DFT results

Formula, Case, Functional, Remark, Standard reduction potential vs SHE [V]
aqueous half-reaction [CrO2Cl2(H2O)2] + 3 H⁺ + 3 e⁻ ⇌ [CrCl2(OH)(H2O)3], -, ωB97M-V/SMD//B3LYP-D4 with no outer waters, this method missed its lab check; the method's mean absolute error on like measurements is 0.49 V, 1.79
aqueous half-reaction [RuF3(OH)2(H2O)]⁻ + H⁺ + e⁻ ⇌ [RuF3(OH)(H2O)2]⁻, -, LC-ωPBE-D3(BJ)/SMD//B3LYP-D4 with no outer waters, the same calculation in ωB97M-V/SMD missed its lab check; the method's mean absolute error on like measurements is 0.44 V, 0.55
aqueous half-reaction [Cu(C4H4O6)(H2O)3] + e⁻ ⇌ [Cu(C4H4O6)(H2O)2]⁻ + H2O, "ligand, in any protonation state: L-tartrate", PBE0-D3(BJ)/SMD//B3LYP-D4 with no outer waters and a literature proton hydration energy, the same calculation in ωB97M-V/SMD missed its lab check; the method's mean absolute error on like measurements is 0.38 V, 0.03
the aqueous half-reaction [Fe(C4H4O6)(H2O)4]⁺ + e⁻ ⇌ [Fe(C4H4O6)(H2O)3] + H2O, "ligand, in any protonation state: L-tartrate", r²SCAN-D4/SMD//B3LYP-D4 with 12 explicit outer waters, the method's mean absolute error on like measurements is 0.30 V, 0.21
aqueous half-reaction [MoOF5]⁻ + H⁺ + e⁻ ⇌ [MoF5(OH)]⁻, -, ωB97M-V/SMD//B3LYP-D4 with no outer waters, this method missed its lab check; the method's mean absolute error on like measurements is 0.49 V, 0.28
aqueous half-reaction [Ir(OH)6]²⁻ + H⁺ + e⁻ ⇌ [Ir(OH)5(H2O)]²⁻, -, PBE0-D3(BJ)/SMD//B3LYP-D4 with 12 explicit outer waters, the method's mean absolute error on like measurements is 0.19 V, 0.47
aqueous half-reaction [CeF(H2O)7]³⁺ + e⁻ ⇌ [CeF(H2O)7]²⁺, -, PBE0-D3(BJ)/SMD//B3LYP-D4 with no outer waters and a literature proton hydration energy, the same calculation in ωB97M-V/SMD missed its lab check; the method's mean absolute error on like measurements is 0.38 V, 2.20
the aqueous half-reaction [Cu(CH2N5)2(H2O)3] + e⁻ ⇌ [Cu(CH2N5)2]⁻ + 3 H2O, "ligand, in any protonation state: 5-aminotetrazolate", r²SCAN-D4/SMD//B3LYP-D4 with no outer waters and a literature proton hydration energy, the same calculation in ωB97M-V/SMD missed its lab check; the method's mean absolute error on like measurements is 0.26 V, 0.49
the aqueous half-reaction [Au(C2O4)(OH)(H2O)] + 2 e⁻ ⇌ [Au(C2O4)(OH)]²⁻ + H2O, "ligand, in any protonation state: oxalate", r²SCAN-D4/SMD//B3LYP-D4 with no outer waters and a literature proton hydration energy, the same calculation in ωB97M-V/SMD missed its lab check; the method's mean absolute error on like measurements is 0.26 V, 0.73
half-cell reaction [SbF₃(OH)₃]⁻ + 2 H⁺ + 2 e⁻ ⇌ [SbF₃(OH)]⁻ + 2 H₂O (aqueous), -, r²SCAN-D4/SMD//B3LYP-D4 with 12 explicit outer waters, the method's mean absolute error on like measurements is 0.30 V, 0.36
aqueous half-reaction [Co(CH2N5)(H2O)5]²⁺ + e⁻ ⇌ [Co(CH2N5)(H2O)5]⁺, "ligand, in any protonation state: 5-aminotetrazolate", r²SCAN-D4/SMD//B3LYP-D4 with 12 explicit outer waters, "the method's mean absolute error on like measurements is 0.30 V; a ligand is largely a radical, so the oxidation state is only formal", 1.42
aqueous half-reaction [Te(OH)6] + 2 e⁻ ⇌ [TeO2(OH)2]²⁻ + 2 H2O, -, r²SCAN-D4/SMD//B3LYP-D4 with no outer waters and a literature proton hydration energy, the same calculation in ωB97M-V/SMD missed its lab check; the method's mean absolute error on like measurements is 0.26 V, 0.03
aqueous half-reaction [WO(OH)3(H2O)2] + H⁺ + e⁻ ⇌ [W(OH)4(H2O)2], -, ωB97M-V/SMD//B3LYP-D4 with no outer waters, this method missed its lab check; the method's mean absolute error on like measurements is 0.49 V, -0.85
aqueous half-reaction [MoOF2(OH)2]⁻ + H2O + H⁺ + e⁻ ⇌ [MoF2(OH)3(H2O)]⁻, -, ωB97M-V/SMD//B3LYP-D4 with 12 explicit outer waters, the method's mean absolute error on like measurements is 0.19 V, -0.12
aqueous half-reaction [CeF3(H2O)5]⁺ + e⁻ ⇌ [CeF3(H2O)3] + 2 H2O, -, ωB97M-V/SMD//B3LYP-D4 with no outer waters and a literature proton hydration energy, this method missed its lab check; the method's mean absolute error on like measurements is 0.49 V, 1.13
aqueous half-reaction [IrCl4(H2O)2] + e⁻ ⇌ [IrCl4(H2O)2]⁻, -, r²SCAN-D4/SMD//B3LYP-D4 with no outer waters and a literature proton hydration energy, the same calculation in ωB97M-V/SMD missed its lab check; the method's mean absolute error on like measurements is 0.26 V, 0.98